DFT results

[r2SCAN molecular dynamics] Si0.5Ge0.5(100)-(2×1), with one H on each dimer atom, then modified (added HCl: 4.9 per nm²), recoil ejection of GeH2 from the surface, kick along the outward normal to the group GeH2 as a whole, which has 1 Ge-Si and 1 Ge-Ge bonds to the surface and whose Ge lies 3.36 Å below the highest atom, 1.22 nm² cell at 0 K, one trajectory after a recoil of 5.831 eV: GeH2 kinetic energy perpendicular to the surface at 13.99 fs = 4.97 eV, GeH2 kinetic energy perpendicular to the surface at 29.39 fs = 3.35 eV, GeH2 kinetic energy perpendicular to the surface at 49.19 fs = 1.72 eV, GeH2 kinetic energy perpendicular to the surface at 77.79 fs = 0.69 eV, GeH2 kinetic energy perpendicular to the surface at 123.2 fs = 0.36 eV, GeH2 kinetic energy perpendicular to the surface at 180.55 fs = 0.27 eV